hydroxylated monoclinic HfO$_{2}$ ($\bar{1}$11) facet with 2.3 terminal OH and 2.3 μ-OH groups per nm², surface O atom (bonded to Hf, and to Zr of the adsorbate; 0.3 Å above the adsorbate-free surface's top heavy atom) beside the adsorbed product of the step O-H* + O-Zr(C5H5)(NMe2)2* → (O)2Zr(C5H5)(NMe2)* + HNMe2 (earlier: ZrCp(NMe2)3 binds at O-H and loses NMe2 as HNMe2), adsorbed at a surface density of 0.76 × 10¹⁴ per cm²; r2SCAN+rVV10 (remark: the product may have lower forms); length of the O–Hf bond 2.01 Å; r(O_surf–Zr_ads) 1.93 Å